Computed values

TASK run on As2 Be1 Mg1 P2 Sn2 in P1 finished: computed band gap = 1.52 eV
Stillinger-Weber (force field) run on Cd3Zn3SeTe5 in P3m1 (remark: without LO-TO splitting) finished: top optical phonon = 288 cm-1
GGA-PBEsol run on Bi2 Mn2 Sr1 in I4/mmm, at 0.5 GPa (remark: doubtful: the gap is so narrow that the bands may be crossed or inverted) finished: computed smallest direct gap = 0.508 eV
RPA@r2SCAN run on As2 Hg1 K2 Na2 in R-3m finished: energy of formation = -0.48 eV/atom
SevenNet-0 (machine-learned potential) run on Ba1 Mg2 P2 in P-3m1 finished: volume = 25.7 Å³/atom
PET-OMat-S (machine-learned potential) run on Cu2In4SbPSe4 in C222 (remark: without LO-TO splitting) finished: top optical phonon = 293 cm-1
r2SCAN meta-GGA run on Cd1 Pb4 Se2 Te3 in R3m finished: lowest optical phonon at the zone centre (negative if imaginary) = 29.39 cm⁻¹
vdW-DF-C09 run on LaAuZn2Ge in I4mm finished: density of states within about 0.2 eV of the Fermi level = 0.412 states/eV per atom
HSE06 hybrid DFT run on Cd1 Se1 in P42/mnm finished: computed band gap = 1.65 eV; vs measured: Cd1 Se1 (phase not stated): band gap = 1.83 eV (4.2 K)
r2SCAN+SOC run on Mo5 Ti3 in Amm2 finished: volume = 15.8 Å³/atom
WC run on Ga2 Mn1 Ru3 in P-3m1 (remark: doubtful: it includes the strain energy of another functional's geometry) finished: energy of formation = -0.24 eV/atom
r2SCAN meta-GGA run on Hf1 Ir1 Li1 Sn1 in F-43m finished: volume = 16.5 Å³/atom
GGA-PBEsol run on Ag1 Cd2 Pt1 in P4/mmm finished: Drude plasma energy (mean over directions) = 7.414 eV, Drude plasma energy (in the basal plane) = 8.194 eV, Drude plasma energy (along c) = 5.533 eV, resistivity times mean free path, ρλ (mean over directions) = 10.27 10⁻¹⁶ Ω m², resistivity times mean free path, ρλ (in the basal plane) = 8.552 10⁻¹⁶ Ω m², resistivity times mean free path, ρλ (along c) = 17.18 10⁻¹⁶ Ω m²
r2SCAN meta-GGA run on Nb1 O8 P2 Pb1 in C2/m finished: mean distance from the Pb site to its 6 nearest neighbours = 2.648 Å
GGA-PBEsol run on Cd3 Pb1 Se3 Te1 in Pmm2 finished: computed band gap = 1.20 eV
optB86b-vdW run on W2Cu3Zn in P4/mmm finished: volume = 13.4 Å³/atom